Computed values

Crystal	Case	Functional	Remark	Result
atomic N adsorbed on GaN(0001), with H on three in four of the top Ga atoms	coverage 0.95 per nm²	rev-vdW-DF2//r²SCAN+rVV10	not checked against measurements; the slab has an unscreened polarization field; at best metastable, as a reacted form is lower in r2SCAN+rVV10; a bond of the surface opens	E_slab+ads − E_slab − E_ads,free -1.70 eV; adsorption energy using one-half the total energy of free N₂ as the zero 3.46 eV
OH adsorbed on Si(111), with one OH on each top Si atom	coverage 0.87 per nm², intact	RPBE-D3//r²SCAN+rVV10	not checked against measurements; an idealized termination; a bond of the surface opens	E_slab+ads − E_slab − E_ads,free -2.46 eV